1. TiC(001)/P4mm-KNbO$_3$(001)/TiC(001) capacitor under short-circuit boundary conditions, 17 cation planes thick, ending in NbO2, rock-salt TiC strained to fit the film, abrupt single-domain model: TASK on r2SCAN+rVV10 geometries (remark: the same calculation in r2SCAN+rVV10 missed its lab check; the electrode is strained by up to 8.1%; sensitive to the k-mesh; carriers spilled into the film in r2SCAN+rVV10, so barriers and fields reflect a pinned band edge, not the interface; includes any change in the interface's bonding) change in the electron barrier on polarization switching (pointing away from the electrode minus toward it) 0.38 eV
2. slab of hexagonal wurtzite GaN(0001) in contact on both sides with the B-terminated surface of short-circuited ZrB$_2$(0001) electrodes, 8 cation planes thick, AlB2-type ZrB2 strained to fit the film, abrupt single-domain model: RPBE on r2SCAN+rVV10 geometries (remark: the same calculation in r2SCAN+rVV10 missed its lab check; sensitive to the k-mesh; a band edge is near the Fermi level in r2SCAN+rVV10, so carriers may spill into the film; includes any change in the interface's bonding) change in the electron barrier on polarization switching (pointing away from the electrode minus toward it) -1.25 eV
3. Pca21 ZrO$_2$(001) capacitor with NiO$_2$-terminated LaNiO$_3$(001) electrodes under short-circuit boundary conditions, 8 cation planes thick, cubic perovskite LaNiO3 strained to fit the film, abrupt single-domain model, polarization counted from cubic fluorite: r2SCAN+rVV10 (remark: this method missed its lab check; the electrode is strained by up to 5.7%; an electrode reconstructed; carriers spilled into the film in r2SCAN+rVV10, so barriers and fields reflect a pinned band edge, not the interface; includes any change in the interface's bonding) change in the electron barrier on polarization switching (pointing away from the electrode minus toward it) 0.40 eV, change in the electron barrier on polarization switching (pointing away from the electrode minus toward it, scaled to a thick film) 0.43 eV, effective screening length 0.035 Å
4. a shorted capacitor of wurtzite Al0.67Sc0.33N (0001) between Al(111) electrodes, 8 cation planes thick, ordered alloy with zigzag chains of the rarer cation, fcc Al strained to fit the film, abrupt single-domain model, with 2/3 N added for each outermost cation at its top interface, at the bottom electrode: LDA on r2SCAN+rVV10 geometries (remark: the same calculation in r2SCAN+rVV10 missed its lab check; an electrode reconstructed; includes any change in the interface's bonding) change in the electron barrier on polarization switching (pointing away from the electrode minus toward it) -0.05 eV
5. a shorted capacitor of tetragonal (P4mm) KNbO3 (001) between Ir-ended IrAl(001) electrodes, 17 cation planes thick, ending in KO, CsCl-type IrAl strained to fit the film, abrupt single-domain model: LDA on r2SCAN+rVV10 geometries (remark: the same calculation in r2SCAN+rVV10 missed its lab check; the electrode is strained by up to 6.1%; sensitive to the k-mesh; carriers spilled into the film in r2SCAN+rVV10, so barriers and fields reflect a pinned band edge, not the interface; includes any change in the interface's bonding) change in the electron barrier on polarization switching (pointing away from the electrode minus toward it) 0.66 eV
6. zero-bias junction of FE Hf$_{0.5}$Zr$_{0.5}$O$_2$(001) (Pca2_1) with B-terminated ZrB$_2$(0001) on both sides, 8 cation planes thick, ordered alloy, AlB2-type ZrB2 strained to fit the film, abrupt single-domain model, polarization counted from cubic fluorite: PBEsol with a finer k-mesh on r2SCAN+rVV10 geometries (remark: the same calculation in r2SCAN+rVV10 missed its lab check; includes any change in the interface's bonding) change in the electron barrier on polarization switching (pointing away from the electrode minus toward it) -0.36 eV
7. short-circuited metal-ferroelectric-metal capacitor of P4mm PbZr$_{0.5}$Ti$_{0.5}$O$_3$(001) with SrO-terminated SrMoO$_3$(001) as the metal, 17 cation planes thick, ending in (Zr,Ti)O2, ordered alloy, cubic perovskite SrMoO3 strained to fit the film, abrupt single-domain model: r2SCAN+rVV10 (remark: this method missed its lab check; carriers spilled into the film in r2SCAN+rVV10, so barriers and fields reflect a pinned band edge, not the interface; includes any change in the interface's bonding) change in the electron barrier on polarization switching (pointing away from the electrode minus toward it) 1.85 eV, change in the electron barrier on polarization switching (pointing away from the electrode minus toward it, scaled to a thick film) 2.33 eV, effective screening length 0.122 Å
8. shorted thin-film capacitor of wurtzite-structured Al$_{0.67}$Sc$_{0.33}$N(0001) with Ti-terminated TiN(111) as top and bottom electrodes, 16 cation planes thick, ordered alloy with zigzag chains of the rarer cation, rock-salt TiN strained to fit the film, abrupt single-domain model: PBEsol with a finer k-mesh on r2SCAN+rVV10 geometries (remark: the same calculation in r2SCAN+rVV10 missed its lab check; the electrode is strained by up to 5.6%; includes any change in the interface's bonding) change in the electron barrier on polarization switching (pointing away from the electrode minus toward it) -1.00 eV
9. a shorted capacitor of tetragonal (P4mm) KNbO3 (001) between Pt(001) electrodes, 17 cation planes thick, ending in NbO2, fcc Pt strained to fit the film, abrupt single-domain model: PBEsol with a finer k-mesh on r2SCAN+rVV10 geometries (remark: the same calculation in r2SCAN+rVV10 missed its lab check; sensitive to the k-mesh; carriers spilled into the film in r2SCAN+rVV10, so barriers and fields reflect a pinned band edge, not the interface; includes any change in the interface's bonding) change in the electron barrier on polarization switching (pointing away from the electrode minus toward it) 0.42 eV
10. zero-bias junction of FE Hf$_{0.5}$Zr$_{0.5}$O$_2$(001) (Pca2_1) with Ta-terminated TaN(111) on both sides, 8 cation planes thick, ordered alloy, rock-salt TaN strained to fit the film, abrupt single-domain model, polarization counted from cubic fluorite: spin-polarized r2SCAN+rVV10 on geometries relaxed without spin (remark: the same calculation in r2SCAN+rVV10 missed its lab check; an electrode reconstructed; includes any change in the interface's bonding) change in the electron barrier on polarization switching (pointing away from the electrode minus toward it) -0.62 eV
11. capacitor stack at 0 V (film: wurtzite Al$_{0.67}$Sc$_{0.33}$N (0001), both electrodes: Re (0001)), 8 cation planes thick, ordered alloy with zigzag chains of the rarer cation, hcp Re strained to fit the film, abrupt single-domain model: PBEsol with a finer k-mesh on r2SCAN+rVV10 geometries (remark: the same calculation in r2SCAN+rVV10 missed its lab check; includes any change in the interface's bonding) change in the electron barrier on polarization switching (pointing away from the electrode minus toward it) -0.10 eV
12. a shorted capacitor of polar (Pca21) Hf0.5Zr0.5O2 (001) between Mo(110) electrodes, 8 cation planes thick, ordered alloy, bcc Mo strained to fit the film, single domain, polarization counted from cubic fluorite, with Si in place of all the outermost cations at its top interface, at the top electrode: r2SCAN+rVV10 (remark: this method missed its lab check; an interface reacted; includes any change in the interface's bonding) change in the electron barrier on polarization switching (pointing away from the electrode minus toward it) 0.64 eV, change in the electron barrier on polarization switching (pointing away from the electrode minus toward it, scaled to a thick film) 0.70 eV, effective screening length 0.057 Å
13. shorted thin-film capacitor of wurtzite-structured AlN(0001) with O-terminated IrO$_2$(101) as top and bottom electrodes, 8 cation planes thick, rutile IrO2 strained to fit the film, single domain: PBEsol with a finer k-mesh on r2SCAN+rVV10 geometries (remark: the same calculation in r2SCAN+rVV10 missed its lab check; an electrode reconstructed; an interface reacted; includes any change in the interface's bonding) change in the electron barrier on polarization switching (pointing away from the electrode minus toward it) 0.33 eV
14. zero-bias junction of FE Hf$_{0.5}$Zr$_{0.5}$O$_2$(111) (Pca2_1) with W-terminated WN(0001) on both sides, 6 cation planes thick, ordered alloy, NiAs-type WN strained to fit the film, abrupt single-domain model, polarization counted from cubic fluorite: PBEsol with a finer k-mesh on r2SCAN+rVV10 geometries (remark: the same calculation in r2SCAN+rVV10 missed its lab check; includes any change in the interface's bonding) change in the electron barrier on polarization switching (pointing away from the electrode minus toward it) -0.56 eV
15. (001)-oriented polar orthorhombic ZrO$_2$ (space group Pca2_1) between short-circuited (110)-oriented tungsten electrodes, 6 cation planes thick, bcc W strained to fit the film, abrupt single-domain model, polarization counted from cubic fluorite: r2SCAN+rVV10 (remark: this method missed its lab check; the film is so thin that its interfaces distort its middle; includes any change in the interface's bonding) change in the electron barrier on polarization switching (pointing away from the electrode minus toward it) -0.15 eV, change in the electron barrier on polarization switching (pointing away from the electrode minus toward it, scaled to a thick film) -0.14 eV, effective screening length -0.012 Å
16. Au(111)/wz-AlN(0001)/Au(111) heterostructure under short-circuit conditions, 8 cation planes thick, fcc Au strained to fit the film, abrupt single-domain model: r2SCAN+rVV10 (remark: this method missed its lab check; the electrode is strained by up to 6.6%; includes any change in the interface's bonding) change in the electron barrier on polarization switching (pointing away from the electrode minus toward it) 1.10 eV, change in the electron barrier on polarization switching (pointing away from the electrode minus toward it, scaled to a thick film) 1.15 eV, effective screening length 0.038 Å
17. (111)-oriented polar orthorhombic Hf$_{0.5}$Zr$_{0.5}$O$_2$ (space group Pca2_1) between short-circuited (0001)-oriented ruthenium electrodes, 6 cation planes thick, ordered alloy, hcp Ru strained to fit the film, abrupt single-domain model, polarization counted from cubic fluorite, with Al in place of all the outermost cations and 1/2 O removed for each outermost cation at its top interface, at the top electrode: PBEsol with a finer k-mesh on r2SCAN+rVV10 geometries (remark: the same calculation in r2SCAN+rVV10 missed its lab check; includes any change in the interface's bonding) change in the electron barrier on polarization switching (pointing away from the electrode minus toward it) 0.12 eV
18. a shorted capacitor of wurtzite Al0.67Sc0.33N (0001) between Pt(111) electrodes, 8 cation planes thick, ordered alloy with zigzag chains of the rarer cation, fcc Pt strained to fit the film, abrupt single-domain model, with 2/3 N added for each outermost cation at its top interface, at the top electrode: spin-polarized r2SCAN+rVV10 on geometries relaxed without spin (remark: the same calculation in r2SCAN+rVV10 missed its lab check; an electrode reconstructed; includes any change in the interface's bonding) change in the electron barrier on polarization switching (pointing away from the electrode minus toward it) 0.11 eV
19. zero-bias junction of FE Hf$_{0.5}$Zr$_{0.5}$O$_2$(001) (Pca2_1) with Mo-terminated MoN(0001) on both sides, 8 cation planes thick, ordered alloy, NiAs-type MoN strained to fit the film, abrupt single-domain model, polarization counted from cubic fluorite: PBEsol on r2SCAN+rVV10 geometries (remark: the same calculation in r2SCAN+rVV10 missed its lab check; the electrode is strained by up to 8.1%; includes any change in the interface's bonding) change in the electron barrier on polarization switching (pointing away from the electrode minus toward it) -0.70 eV
20. Pt(111)/wz-Al$_{0.86}$Sc$_{0.14}$N(0001)/Pt(111) heterostructure under short-circuit conditions, 8 cation planes thick, ordered alloy with zigzag chains of the rarer cation, fcc Pt strained to fit the film, abrupt single-domain model: TASK on r2SCAN+rVV10 geometries (remark: the same calculation in r2SCAN+rVV10 missed its lab check; includes any change in the interface's bonding) change in the electron barrier on polarization switching (pointing away from the electrode minus toward it) -0.25 eV
21. a shorted capacitor of wurtzite AlN (0001) between N-ended TiN(111) electrodes, 8 cation planes thick, rock-salt TiN strained to fit the film, abrupt single-domain model: RPBE on r2SCAN+rVV10 geometries (remark: the same calculation in r2SCAN+rVV10 missed its lab check; an electrode reconstructed; sensitive to the k-mesh; includes any change in the interface's bonding) change in the electron barrier on polarization switching (pointing away from the electrode minus toward it) -0.39 eV
22. a shorted capacitor of polar (Pca21) HfO2 (111) between Ru(0001) electrodes, 6 cation planes thick, hcp Ru strained to fit the film, abrupt single-domain model, polarization counted from cubic fluorite: LDA on r2SCAN+rVV10 geometries (remark: the same calculation in r2SCAN+rVV10 missed its lab check; includes any change in the interface's bonding) change in the electron barrier on polarization switching (pointing away from the electrode minus toward it) -0.18 eV
23. a shorted capacitor of wurtzite ZnO (0001) between Nb-ended NbN(111) electrodes, 8 cation planes thick, rock-salt NbN strained to fit the film, single domain: r2SCAN+rVV10 (remark: this method missed its lab check; an interface reacted; carriers spilled into the film in r2SCAN+rVV10, so barriers and fields reflect a pinned band edge, not the interface; includes any change in the interface's bonding) change in the electron barrier on polarization switching (pointing away from the electrode minus toward it) -1.00 eV, change in the electron barrier on polarization switching (pointing away from the electrode minus toward it, scaled to a thick film) -0.95 eV, effective screening length -0.049 Å
24. shorted thin-film capacitor of wurtzite-structured GaN(0001) with C-terminated TiC(111) as top and bottom electrodes, 8 cation planes thick, rock-salt TiC strained to fit the film, single domain: PBEsol with a finer k-mesh on r2SCAN+rVV10 geometries (remark: the same calculation in r2SCAN+rVV10 missed its lab check; an interface reacted; a band edge is near the Fermi level in r2SCAN+rVV10, so carriers may spill into the film; includes any change in the interface's bonding) change in the electron barrier on polarization switching (pointing away from the electrode minus toward it) -1.58 eV
25. zero-bias junction of FE ZrO$_2$(001) (Pca2_1) with Zr-terminated ZrN(111) on both sides, 8 cation planes thick, rock-salt ZrN strained to fit the film, abrupt single-domain model, polarization counted from cubic fluorite: PBEsol with a finer k-mesh on r2SCAN+rVV10 geometries (remark: the same calculation in r2SCAN+rVV10 missed its lab check; the electrode is strained by up to 6.2%; a band edge is near the Fermi level in r2SCAN+rVV10, so carriers may spill into the film; includes any change in the interface's bonding) change in the electron barrier on polarization switching (pointing away from the electrode minus toward it) 0.27 eV
26. Rh(110)/wz-AlN(0001)/Rh(110) heterostructure under short-circuit conditions, 8 cation planes thick, fcc Rh strained to fit the film, abrupt single-domain model: r2SCAN+rVV10 (remark: this method missed its lab check; includes any change in the interface's bonding) change in the electron barrier on polarization switching (pointing away from the electrode minus toward it) 1.06 eV, change in the electron barrier on polarization switching (pointing away from the electrode minus toward it, scaled to a thick film) 1.11 eV, effective screening length 0.036 Å
27. shorted ferroelectric capacitor with P4mm PbTiO$_3$(001) meeting the terminal Co plane of CoAl(001) at both interfaces, 17 cation planes thick, ending in PbO, CsCl-type CoAl strained to fit the film, abrupt single-domain model: r2SCAN+rVV10 (remark: this method missed its lab check; sensitive to spin; carriers spilled into the film in r2SCAN+rVV10, so barriers and fields reflect a pinned band edge, not the interface; includes any change in the interface's bonding) change in the electron barrier on polarization switching (pointing away from the electrode minus toward it) 0.79 eV, change in the electron barrier on polarization switching (pointing away from the electrode minus toward it, scaled to a thick film) 0.89 eV, effective screening length 0.043 Å
28. shorted ferroelectric capacitor with P4mm PbTiO$_3$(001) meeting the terminal Ir plane of IrAl(001) at both interfaces, 16 cation planes thick, ending in TiO2 below and PbO above, CsCl-type IrAl strained to fit the film, abrupt single-domain model, at the bottom electrode: PBEsol with a finer k-mesh on r2SCAN+rVV10 geometries (remark: the same calculation in r2SCAN+rVV10 missed its lab check; the electrode is strained by up to 8.3%; carriers spilled into the film in r2SCAN+rVV10, so barriers and fields reflect a pinned band edge, not the interface; includes any change in the interface's bonding) change in the electron barrier on polarization switching (pointing away from the electrode minus toward it) 0.84 eV
29. shorted ferroelectric capacitor with P4mm BaTiO$_3$(001) meeting the terminal Ru plane of RuAl(001) at both interfaces, 17 cation planes thick, ending in TiO2, CsCl-type RuAl strained to fit the film, abrupt single-domain model: RPBE on r2SCAN+rVV10 geometries (remark: the same calculation in r2SCAN+rVV10 missed its lab check; the electrode is strained by up to 5.9%; carriers spilled into the film in r2SCAN+rVV10, so barriers and fields reflect a pinned band edge, not the interface; includes any change in the interface's bonding) change in the electron barrier on polarization switching (pointing away from the electrode minus toward it) 0.64 eV
30. short-circuited metal-ferroelectric-metal capacitor of P4mm PbTiO$_3$(001) with SrO-terminated SrRuO$_3$(001) as the metal, 17 cation planes thick, ending in TiO2, at -2% biaxial strain, cubic perovskite SrRuO3 strained to fit the film, abrupt single-domain model: spin-polarized r2SCAN+rVV10 on geometries relaxed without spin (remark: the same calculation in r2SCAN+rVV10 missed its lab check; sensitive to spin; carriers spilled into the film in r2SCAN+rVV10, so barriers and fields reflect a pinned band edge, not the interface; includes any change in the interface's bonding) change in the electron barrier on polarization switching (pointing away from the electrode minus toward it) 1.96 eV
31. short-circuited metal-ferroelectric-metal capacitor of P4mm PbZr$_{0.5}$Ti$_{0.5}$O$_3$(001) with SrO-terminated SrIrO$_3$(001) as the metal, 17 cation planes thick, ending in (Zr,Ti)O2, ordered alloy, cubic perovskite SrIrO3 strained to fit the film, abrupt single-domain model: PBEsol with a finer k-mesh on r2SCAN+rVV10 geometries (remark: the same calculation in r2SCAN+rVV10 missed its lab check; sensitive to spin; a band edge is near the Fermi level in r2SCAN+rVV10, so carriers may spill into the film; includes any change in the interface's bonding) change in the electron barrier on polarization switching (pointing away from the electrode minus toward it) 1.93 eV
32. capacitor stack at 0 V (film: wurtzite AlN (0001), both electrodes: Ru (0001)), 10 cation planes thick, hcp Ru strained to fit the film, abrupt single-domain model: PBEsol on r2SCAN+rVV10 geometries (remark: the same calculation in r2SCAN+rVV10 missed its lab check; sensitive to the k-mesh; includes any change in the interface's bonding) change in the electron barrier on polarization switching (pointing away from the electrode minus toward it) -0.19 eV